Calculated properties

## Pt8Ga (I4/mmm, No. 139)
DFT (r2SCAN) results
formation energy: -0.20 eV/atom

## V6B3C (Amm2, No. 38)
hybrid DFT (HSE06) results
formation energy: -0.84 eV/atom

## ZrNb3Al2C2 (P3m1, No. 156)
PET-OMAD-S (machine-learned potential) results
formation energy: -0.61 eV/atom

## In3SiCN3 (Pm)
PET-OMat-S (machine-learned potential) results
formation energy: -0.03 eV/atom

## Ca3Sc2Os (P4/mmm, No. 123)
vdW-DF3-opt1 results
formation energy: -0.11 eV/atom

## Sc2InYN4 (Cmmm, No. 65)
PET-OMAD-S+D3(BJ) (machine-learned potential) results
formation energy: -1.54 eV/atom

## ordered Mg0.5Zn0.5Te (Pmn21, No. 31)
rSCAN results
formation energy: -0.79 eV/atom

## LiIrGa2 (Fm-3m, No. 225)
PET-OMat-S (machine-learned potential) results
formation energy: -0.50 eV/atom

## ordered CdTe0.25Se0.75 (Pm-3m, No. 221)
DFT (r2SCAN) results
formation energy: -0.56 eV/atom

## ScInO3 (R-3, No. 148)
DFT (r2SCAN) results
formation energy: -2.82 eV/atom

## Au3Zn2Al (Cmmm, No. 65)
DFT (LDA) results
remark: doubtful: it includes the strain energy of another functional's geometry
formation energy: -0.27 eV/atom

## ordered PtZr0.5Ti0.5S2Se2 (C2/m, No. 12)
SevenNet-0+D3(BJ) (machine-learned potential) results
formation energy: -0.84 eV/atom